Computed values

compound & theory & remark & formation energy of the neutral defect under W-rich conditions, with μ_Nb referenced to bcc Nb [eV] & formation energy of the neutral defect under Se-rich conditions, with μ_Nb referenced to bcc Nb [eV] \\
\hline
freestanding 2H-phase WSe$_{2}$ monolayer with one W atom replaced by Nb under 2% in-plane biaxial tension & rev-vdW-DF2 & a carrier spreads over the cell; a lower bound, as the guest's own compounds aren't counted; not checked against measurements & -0.91 & -2.36 \\